Simulation summary

5-atom rhenium nucleus on the surface of monolayer MoS2, lowest heaped or upright form
functional: r2SCAN+rVV10
minimum Re-Re interatomic distance in the cluster: 2.24 Å
d_min(S_surf): 2.25 Å
total Bader charge of the cluster: 1.51 e
Σm_Hirshfeld over the cluster atoms (spin only): 0.5 Bohr magnetons
cluster–support adhesion energy, E_adh (gas-phase cluster fixed in the adsorbed geometry as reference, positive for binding): 7.15 eV